Q: What does r2SCAN meta-GGA give for InAlB2P4 (P3m1) (-4.5% biaxial strain in the (0001) plane)?
A: The atomic volume is 15.8 Å³ per atom.

Task: estimate the r2SCAN meta-GGA result for K3Ba6Bi2SbO3 (C2/m).
Answer: calculated lowest direct bandgap 0.574 eV